Simulation summary

trigonal Ba3HfTiSnO9 (P3m1) | r²SCAN | cell parameter a: 5.795 Å | lattice parameter c: 7.103 Å | density ρ: 7.242 g/cc | average distance from each atom to its closest neighbor: 2.192 Å